Calculated properties

an O vacancy in amorphous InGaZnO4 of low density (5.53 g/cm³), 168-atom sample no. 7, Fermi level at the conduction band minimum, against ½O2 by r2SCAN meta-GGA (remark: a learned potential made the glass; not checked against measurements) -> lowest defect formation energy over all sites, charge state +2 1.96 eV
polar orthorhombic (Pca21) HfO2 with La on 6.25% of the cation sites, Y on 6.25% of the cation sites and compensating vacancies on 3.12% of the O sites, stress-free, one quasi-random Hf28La2Y2O62 cell, lowest unconstrained path found for polarization reversal in 32 formula units by r2SCAN+rVV10 -> volume per cation at the transition state 34.04 Å3, computed band-gap energy (at the transition state) 4.40 eV
regular C-C bond with added 2 H near the interface of SiO2 on the polar faces of 4H-SiC (model 4), Si-face (0001) 4H-SiC under study at interface 1 with SiO2, defect depth 1.1 Å in the 4H-SiC by HISS (remark: one site in one model; the defect moves or rebonds away from this site; not checked against measurements) -> Eb relative to 2 free H atoms (positive if bound), at fixed charge q = +2 5.43 eV, Eb relative to 2 free H atoms (positive if bound), at fixed charge q = +1 5.50 eV, Eb relative to 2 free H atoms (positive if bound), at fixed charge q = 0 4.85 eV, binding energy (positive if bound) relative to 2 free H atoms (Fermi level at the VBM of 4H-SiC) 5.43 eV, binding energy (positive if bound) relative to 2 free H atoms (Fermi level at mid-gap of 4H-SiC) 4.85 eV, binding energy (positive if bound) relative to 2 free H atoms (Fermi level at the CBM of 4H-SiC) 4.85 eV
reaction Hhfac* → hfac* + H* on Ir(111), Hhfac: hexafluoroacetylacetone (enol), hfac: hexafluoroacetylacetonate by r2SCAN+rVV10//rev-vdW-DF2 (remark: not checked against measurements) -> reaction energy E_rxn, non-interacting separate adsorbates -0.03 eV
monoclinic O2Zr (P21/c), H_i-O_i associate, charge -1, C1 symmetry, atom: the defect's H, with 1 O and 2 Zr as neighbours by r2SCAN meta-GGA -> Einstein wavenumber ν̃_E in the stiffest direction with the remaining atoms held fixed 3547 cm^-1, ν̃_E (intermediate-stiffness axis, all other atoms fixed) 978 cm^-1, Einstein-oscillator wavenumber ν̃_E for one atom vibrating along its axis of smallest force constant in an otherwise rigid lattice 788 cm^-1
(111)/(110) interphase boundary between fcc rhodium and CsCl-structure RuSi, stacking listed from the bottom, 15:8 coincidence supercell, up to 1.1% strain, close-packed rows aligned by DFT (PBEsol) (remark: the same calculation in r2SCAN missed its lab check; an idealized interface) -> work of adhesion between bottom Rh and top RuSi 4.24 J/m2
isolated neutral O–In atom pair, lowest-energy electronic solution found, vs. two non-interacting atoms by scalar-relativistic MP2 (remark: not checked against measurements) -> potential energy of interaction with the atoms 1.1 Å apart 35.67 eV, potential energy of interaction with the atoms 1.2 Å apart 20.04 eV, potential energy of interaction with the atoms 1.3 Å apart 10.01 eV, potential energy of interaction with the atoms 1.4 Å apart 3.768 eV, potential energy of interaction with the atoms 1.5 Å apart 0.109 eV, potential energy of interaction with the atoms 1.6 Å apart -1.738 eV
RuCp2 adsorbed on Ru(10-15) by detailed balance with unit sticking on rev-vdW-DF2 (remark: this method missed its lab check on binding energies; some starts fell apart, so it may be short-lived) -> log10 k_des (s⁻¹) at 200 °C -21.0, log10 k_des (s⁻¹) at 300 °C -14.5, log10 k_des (s⁻¹) at 400 °C -9.9